First-principles data

With DFT (r2SCAN), we obtain for CeCoIrB2C (space group F222) an energy of mixing from CeIr2B2C and CeCo2B2C in the I4/mmm structure of -22.97 meV/atom.